rev-vdW-DF2 gives the band of the bend of OH bonded to Si (mixed with the motion of the slab's own bonds; Si-O stretch of OH bonded to Si; the lower in wavenumber of 2 such; one mode per cell) at the reacting site after the step Mg-O-H* + HfCl4 → Mg-O-HfCl3* + HCl (earlier: MgCp2 binds at O-H and loses Cp as CpH, then H2O replaces the grafted group's Cp with OH, releasing CpH) on α-cristobalite SiO₂(101) surface with 4.9 single silanol groups per nm² (A_cell = 1.6 nm²) (remark: not checked against measurements; the product may have lower forms; less sure, as it couples to atoms that were held) a surface-normal component of the infrared intensity per cell of 4.2 km/mol.